At the r2SCAN meta-GGA level, cesium hexafluoroaurate (No. 216) shows a density of 3.90 g/cc, an E_compound − E_competing phases of 31 meV/atom and a cohesive energy per atom of 2.86 eV/atom.